EAM (force field) run on PdAu5Cu8 (space group Cmmm) finished: shear modulus (Hill average) = 32.22 GPa, Young's modulus (Hill average) = 89.84 GPa, highest zone-centre vibration of the computed cell = 219.4 cm⁻¹, Poisson's ratio (Hill average) = 0.394, longitudinal speed of sound in a polycrystal = 3.701 km/s, transverse speed of sound in a polycrystal = 1.546 km/s
MACE-MPA-0 (machine-learned potential) run on Nb2CoIr (space group #31) (remark: doubtful: it relaxed to a cell whose proportions differ from the given one's by over 8%) finished: shear modulus (Hill average) = 54.90 GPa, Young's modulus (Hill average) = 151.7 GPa, highest zone-centre vibration of the computed cell = 198.2 cm⁻¹, energy of mixing from NbCo and NbIr in the Pnma structure = 10.52 meV/atom, Poisson's ratio (Hill average) = 0.382, longitudinal speed of sound in a polycrystal = 4.994 km/s